Relaxed structures from a DFT study of these cases:
- bulk wurtzite Al0.67Sc0.33N; ordered alloy with zigzag chains of the rarer cation, stress-free
- bulk cubic perovskite SrIrO3; stress-free
- a shorted capacitor of wurtzite Al0.67Sc0.33N (0001) between IrO2-ended SrIrO3(001) electrodes; 8 cation planes thick, ordered alloy with zigzag chains of the rarer cation, cubic perovskite SrIrO3 strained to fit the film, single domain

They can include metastable forms, forms that only their symmetry keeps from distorting, and reference structures, such as a clean host or a free molecule. Many lattices were held, and may come from another functional. Learned potentials proposed many of the starting structures, and made any amorphous part.

A periodic stack of film and electrode (48 Al, 20 Ir, 72 N, 55 O, 24 Sc and 15 Sr atoms), relaxed in r2SCAN+rVV10 with its third lattice vector free:
234
Lattice="5.6364 0 0 -2.8182 14.7152 0 -1.5434 0.1468 33.5526" pbc="T T T"
Al 2.83 11.544 0.52
N 0.155 6.781 1.725
N 2.914 1.822 1.821
N 0.066 3.241 1.821
N 2.994 8.041 1.757
N 2.787 4.937 1.936
N 0.032 13.043 1.894
Al 1.955 6.602 2.346
N 2.865 11.646 2.283
N 5.492 0.093 2.442
Al 1.908 3.318 2.401
Sc -0.849 5.041 2.443
Al -0.903 8.211 2.442
Sc 1.929 9.766 2.443
N -0.11 9.906 2.372
Sc 1.887 0.09 2.488
Al 4.675 1.763 2.507
Al -0.915 11.576 2.626
Al 1.801 13.166 2.613
N 1.762 3.22 4.298
N 1.794 6.726 4.267
N -1.041 8.03 4.334
N 4.554 1.955 4.378
N -1.028 11.701 4.495
N 1.722 13.014 4.488
N -0.799 4.996 4.575
N 2.02 0.11 4.654
N 2.031 9.833 4.65
Sc -0.123 0.115 4.806
Sc -0.09 9.866 4.793
Sc 2.748 4.97 4.875
Al 2.806 1.807 4.986
Al 0.008 3.323 4.972
Al 0.035 6.657 4.956
Al 2.839 8.146 4.959
Al 2.801 11.565 4.966
Al -0.02 13.133 5.075
N 0.107 6.757 6.835
N 2.916 8.058 6.838
N 2.897 1.911 6.861
N 0.092 3.22 6.857
N 2.872 11.667 6.877
N 0.049 13.035 6.939
N -0.177 0.101 7.047
N 2.671 4.979 7.046
N -0.163 9.883 7.067
Sc 1.904 0.114 7.304
Sc 1.93 9.872 7.269
Al 4.671 1.77 7.443
Sc -0.88 4.988 7.351
Al 1.87 6.65 7.446
Al -0.949 8.198 7.42
Al -0.981 11.566 7.444
Al 1.849 13.133 7.442
Al 1.856 3.317 7.473
N 4.6 1.864 9.328
N 1.778 6.753 9.317
N -1.041 8.088 9.3
N -1.039 11.672 9.346
N 1.79 13.036 9.332
N 1.781 3.21 9.357
N 2.009 0.095 9.486
N 2.011 9.89 9.533
N -0.811 4.973 9.552
Sc -0.054 0.086 9.823
Sc 2.734 4.986 9.84
Sc -0.086 9.885 9.766
Al 2.826 1.743 9.912
Al -0.002 3.285 9.931
Al 0.002 6.664 9.894
Al 2.821 8.204 9.876
Al 2.812 11.588 9.898
Al 0.003 13.142 9.882
N 2.912 1.829 11.794
N 0.075 3.17 11.82
N 0.081 6.767 11.764
N 2.897 8.093 11.75
N -2.751 11.704 11.8
N 0.088 13.051 11.775
N -0.108 0.083 12.039
N 2.645 4.987 12.048
N -0.179 9.879 12.018
Sc -0.857 4.98 12.237
Sc 1.953 9.892 12.188
Al -0.959 11.613 12.339
Sc 1.961 0.076 12.384
Al 4.671 1.727 12.427
Al 1.862 3.253 12.375
Al 1.833 6.709 12.375
Al -0.987 8.165 12.36
Al 1.848 13.147 12.407
N 1.791 3.144 14.248
N -1.027 11.726 14.219
N 4.576 1.815 14.321
N 1.736 6.858 14.264
N -1.083 8.009 14.252
N 1.757 13.064 14.307
N -0.78 4.96 14.4
N 2.036 9.907 14.37
Sc 2.721 5.016 14.533
Sc -0.095 9.855 14.503
N 2.068 0.079 14.652
Al -2.813 11.587 14.74
Al 0.008 3.281 14.778
Sc -0.026 0.082 14.864
Al -0.004 6.614 14.876
Al 2.816 8.262 14.864
Al 2.822 1.79 15.001
Al -0.001 13.078 14.979
N -0.259 9.764 16.54
N 0.051 3.189 16.621
N 2.557 5.104 16.566
N -2.771 11.684 16.582
N 0.08 6.66 16.862
N 2.898 8.213 16.855
N -0.118 0.089 17.044
N 2.908 2.059 16.977
N 0.084 12.808 16.952
Sc -1.111 4.856 17.088
Sc 1.706 10.021 17.063
Al 1.696 3.62 17.243
Al -1.129 11.249 17.2
Al -0.881 1.818 17.324
Al 1.932 6.668 17.284
Al -0.883 8.208 17.277
Al 1.936 13.062 17.273
Sc 2.087 0.082 17.621
O -1.539 10.764 18.92
O 1.276 4.107 18.961
O -1.535 4.834 19.022
O 1.297 10.045 19.003
O -0.892 1.824 19.132
Ir 0.183 6.001 19.142
O 1.999 7.037 19.079
O -0.816 7.842 19.075
Ir 3.011 8.874 19.117
O 1.923 13.045 19.066
Ir 3.034 2.941 19.221
Ir 0.222 11.926 19.163
Ir -2.65 14.787 19.25
O 1.933 1.26 19.425
O -0.903 13.582 19.385
O -2.389 9.415 21.031
Sr -2.566 11.861 21.037
Sr 0.265 2.996 21.083
O 3.347 3.499 21.125
O 0.373 5.446 21.066
Sr 2.995 5.901 21.072
Sr 0.222 8.999 21.052
O 0.577 11.479 21.091
O -2.98 14.559 21.167
Sr 0.2 14.692 21.299
O -1.257 7.331 22.527
O 1.565 7.541 22.545
O 1.725 1.564 22.612
O -1.344 13.152 22.755
Ir 0.279 0.108 23.048
O -1.019 1.722 23.049
Ir 0.231 6.016 22.986
Ir -2.53 8.895 22.958
Ir 0.264 11.825 23.036
Ir 3.066 3.081 23.065
O -0.833 10.084 23.118
O 1.455 13.535 23.246
O 1.69 4.576 23.321
O 1.94 10.579 23.312
O -1.134 4.541 23.437
Sr 0.259 3.025 24.887
O 0.239 6.512 24.941
O -2.633 8.422 24.875
Sr 0.45 8.965 24.912
Sr -2.579 12.125 24.926
O -0.074 12.091 24.908
Sr 3.186 0.225 24.954
O 0.722 0.278 24.973
O 2.734 2.658 24.989
Sr 3.086 5.922 24.997
O 1.94 10.573 26.445
O -1.055 4.424 26.479
O 1.515 13.506 26.568
O -1.013 1.668 26.742
O -0.802 10.058 26.717
O 1.756 4.654 26.792
Ir -2.54 8.902 26.814
Ir 0.301 11.785 26.784
Ir 3.064 3.053 26.904
Ir 0.179 6.038 26.898
Ir -2.483 14.79 26.911
O -1.475 7.184 27.077
O -1.344 13.08 27.108
O 1.399 7.717 27.163
O 1.776 1.499 27.398
Sr 0.161 3.105 28.513
Sr 0.338 14.514 28.586
O -2.506 9.409 28.686
O 0.584 11.779 28.656
O 0.096 5.517 28.839
Sr 2.918 5.926 28.819
O -2.924 14.648 28.826
O 3.331 3.447 28.907
Sr 0.242 9.182 28.882
Sr -2.384 11.937 29.098
O 1.606 7.436 30.213
O -1.194 7.49 30.154
N 1.231 1.964 30.514
O -0.974 13.724 30.487
Ir 0.424 0.351 30.741
O 4.005 1.255 30.718
Ir 2.818 2.923 30.74
Ir -2.594 8.751 30.67
O 1.8 10.218 30.667
Ir 0.142 6.181 30.808
O -1.196 10.223 30.827
O -3.832 13.381 30.847
O 1.733 4.782 31.043
N -1.215 5.01 31.577
Ir 1.297 11.658 31.752
Sc 0.281 14.462 31.815
N -1.776 5.251 32.743
N -2.406 8.373 32.742
N 1.03 0.242 32.8
O 2.815 2.633 32.843
N 0.459 6.879 32.789
Sc -1.364 10.277 32.765
Sc 1.413 5.008 32.987
O 0.229 3.26 33.1
N -2.789 11.879 33.101
N 0.15 12.765 33.084
N 0.673 10.097 33.297
Al -1.297 7.031 33.408
Al 1.469 8.398 33.411
Al 1.295 1.899 33.522
Al -1.439 3.47 33.545
Al -1.614 13.255 33.549
